Within PBEsol on HSE06 geometries, a Cl–H defect pair (Cl_O–Hᵢ) in monoclinic zirconia [P2₁/c, no. 14] (charge +1, spin 1/2, on the O site with 3 Zr at a mean 2.09 Å, about C1 symmetry, nucleus: Zr with 7 O at 2.05 to 2.29 Å, 3.17 Å from the atom with the most spin) (remark: hardly checked against measurements for such a metal; this charge is never the stable one; the orbital term is left out, and may be large; the isotropic part lacks core polarization) is found to have an anisotropic component (A∥ − A_iso)/2 of the ⁹¹Zr hyperfine tensor of -5.50 MHz.